Calculated properties

| compound | space group | case | functional | mean atomic volume [Å³/atom] |
|---|---|---|---|---|
| lead titanium ruthenium oxide Pb₂TiRuO₆ | Pmm2 | +1.6% (001) biaxial strain | PBE | 12.9 |